DFT results

With r2SCAN+rVV10 with HSE06 band edges, we obtain for a holmium dopant on an indium site in ZnIn2TeSe3 (No. 1) (site at 0.26 0.77 0.51, multiplicity 1, Wyckoff letter a) a number of unpaired spins in the +1 charge state (4f electrons not counted) of 1 and a number of unpaired spins in the 0 charge state (4f electrons not counted) of 0.00.
Calculations on a (10-12)-oriented BaZrV2O8 surface (No. 164) (O-terminated, with O beneath) with r2SCAN yield a calculated Eg,surf of 3.02 eV.
With DD-RSH-CAM, we obtain for a manganese dopant on a molybdenum site in BaMo3O10 (No. 14) (4e site (0.35, 0.63, 0.41)) (remark: further charges may be stable) a (1+/0) defect level above the top of the valence band of 0.26 eV, a (1+/0) defect level below the bottom of the conduction band of 4.69 eV, a (0/1-) defect level above the top of the valence band of 1.74 eV, a (0/1-) defect level below the bottom of the conduction band of 3.21 eV, a (1-/2-) defect level above the top of the valence band of 3.07 eV and a (1-/2-) defect level below the bottom of the conduction band of 1.88 eV.
With r2SCAN with HSE06 band edges, we obtain for an iron dopant on a vanadium site in Ba3V2O8 (No. 166) (remark: further charges may be stable) a photoluminescence linewidth at 300 K for recombination of a valence-band hole with the defect in charge state -1 of 0.68 eV.
Calculations on an arsenic dopant on a selenium site in Na3SiSe4 (No. 14) (4e site (0.48, 0.15, 0.22)) with r2SCAN+rVV10 with HSE06 band edges yield a (1+/0) defect level above the top of the valence band of 0.57 eV, a (1+/0) defect level below the bottom of the conduction band of 2.17 eV, a (0/1-) defect level above the top of the valence band of 1.54 eV and a (0/1-) defect level below the bottom of the conduction band of 1.20 eV.
With HSE06, we obtain for a fluorine interstitial in BiF5 (No. 87) (remark: further charges may be stable) a (1+/1-) defect level above the top of the valence band of 1.90 eV and a (1+/1-) defect level below the bottom of the conduction band of 2.22 eV.
Calculations on Al on Zn's site in Mg2ZnSe2S (Cmc21) with HSE06 (remark: further charges may be stable) yield a (1+/0) defect level above the top of the valence band of 3.48 eV and a (1+/0) defect level below the bottom of the conduction band of 0.05 eV.
Calculations on the (100) surface plane of bismuthinite (Bi2S3) (No. 62) (S-terminated, with Bi beneath) with r2SCAN+rVV10 yield a surface energy σ of 0.30 J/m^2.
Calculations on hydrogen in an interstitial position in K2AgSb3O9 (No. 201) with r2SCAN with HSE06 band edges yield a (1+/0) defect level above the top of the valence band of 2.86 eV, a (1+/0) defect level below the bottom of the conduction band of 0.05 eV, a (0/1-) defect level above the top of the valence band of 2.87 eV and a (0/1-) defect level below the bottom of the conduction band of 0.05 eV.
Calculations on an arsenic dopant on a tellurium site in BaTe3 (No. 113) (multiplicity 2, Wyckoff letter c, fractional position 0, 0.5, 0.12) with r2SCAN+rVV10 with HSE06 band edges (remark: further charges may be stable) yield a (1+/1-) defect level above the top of the valence band of 0.58 eV and a (1+/1-) defect level below the bottom of the conduction band of 0.92 eV.
With r2SCAN with HSE06 band edges, we obtain for oxygen on the fluorine site in Mg2(SeO3)F2 (No. 62) a 0–0 transition energy for electron capture starting from charge state 0 of 4.22 eV, a relaxation energy E_rel (electron capture, initial charge 0) of 1.25 eV, a ⟨ħω⟩ (e⁻ capture, initial q = 0) of 60 meV, a lower bound on the electron–phonon coupling strength (Huang–Rhys S) for electron capture at defect charge 0 of 20.8, a classical energy barrier to non-radiative electron capture by the defect in charge state 0 of 1.75 eV and a peak emission energy Eem for electron capture at charge 0 (if radiative) of 2.96 eV.
With DD-RSH-CAM, we obtain for antimony on the silver site in Ag3SbSe4 (No. 31) (remark: further charges may be stable; From another starting structure this defect rearranged the whole cell, so a lower form exists, its energies are upper limits, and its levels may be wrong) a (2+/1+) defect level above the top of the valence band of 1.02 eV, a (2+/1+) defect level below the bottom of the conduction band of 0.06 eV, a (1+/0) defect level above the top of the valence band of 1.06 eV and a (1+/0) defect level below the bottom of the conduction band of 0.01 eV.